Simulation summary

With r2SCAN, we obtain for the Al_Zn defect in zinc-blende ZnSe (F-43m) (in the q = +1 charge state) (remark: such values missed their lab check, which had only other elements) an initial-state Se 3d binding-energy shift from the perfect crystal (mean over 4 atoms 2.4 Å from the defect's centre) of 0.65 eV and an initial-state Zn 2p binding-energy shift from the perfect crystal (mean over 11 atoms 4.0 Å from the defect's centre) of 0.39 eV.